r2SCAN gives Ta5C3As2 [R-3m] a volume of 13 Å³ per atom.

HSE06 predicts that Ag3Pt [P6_3/mmc] (initial space group Cmcm) has a calculated band gap of 0.0 eV.

r2SCAN gives ZnMg3S2Se2 [P3m1] a density of 3.180 g/cm³, a mean distance to the nearest neighbour of 2.457 Å, a lattice constant a of 4.051 Å, a lattice constant c of 13.24 Å and a mean distance from the Mg site to its 4 nearest neighbours of 2.498 Å.

PBEsol predicts that Ni9Y2Mg [R3m] ((10-10) biaxial strain, ε_∥ = +1.5%, ε_⊥ = 0) has a density of states within about 0.4 eV of the Fermi level of 1.050 states/eV per atom, a spin polarisation near the Fermi level of -17.70 %, a largest spin moment on one atom of 0.233 μB, an energy relative to the unstrained cell of 6.283 meV/atom and a mean in-plane stress, positive in tension of 4.812 GPa.

PET-OMAD-S (machine-learned potential) predicts that Li3AgY4Se8 [P-3m1] has a formation energy of -1.6 eV per atom.

GFN1-xTB (tight binding) predicts that GeSi5 [P-3m1] has a hole mass (harmonic mean over directions) of 0.236 m_e.

MS2 gives ZnBe2Mg2Te5 [R3m] a density of states within about 0.2 eV of the Fermi level of 0.245 states/eV per atom.

PBEsol gives Mg2Hg3S2Te3 [Imm2] (at 6 GPa) a density of states within about 0.2 eV of the Fermi level of 0.306 states/eV per atom.